Computed values

We ran AM05+U on Cu2NiSnO4 (space group P2/m) (parallel (FM) spin order) and found that its largest spin moment on one atom is 1.765 μB. When TaTe2 (space group R-3m) is calculated with HSE06+D3(BJ), the density of states within about 0.2 eV of the Fermi level is 0.452 states/eV per atom. We ran HSE06 on M-carbon (C) (space group C2/m) and found that its theoretical band gap is 4.96 eV. In the lab, C (diamond, Fd-3m) shows a band gap of 5.48 eV (298 K). When HfZr2N (space group Immm) (biaxially strained by +1.5% in the (001) plane) is calculated with r2SCAN, the longest distance from Zr to its first shell of neighbours is 2.278 Å and the strain normal to the (001) plane is -0.909 %. We ran PBEsol on Co2Pd2Mn (space group I4mm) and found that its lowest optical phonon at the zone centre (negative if imaginary) is 101.2 cm⁻¹. We ran PBEsol on Fe5Co6In (space group Immm) and found that its longest distance from Fe to its first shell of neighbours is 2.876 Å. We ran PBEsol on CrAs2 (space group Cmc2_1) and found that its volume is 15.0 Å³ per atom. When ordered Ga0.5Al0.5Se (space group P-6m2) (biaxially strained by -1% in the (0001) plane) is calculated with r2SCAN+D3(BJ), the onset of strong absorption (10 per μm) is 3.148 eV, the reflectance at 589 nm is 23.80 %, the refractive index at 589 nm is 2.905, the extinction coefficient at 589 nm is 0.002, the refractive index at 193 nm is 1.904 and the extinction coefficient at 193 nm is 2.302.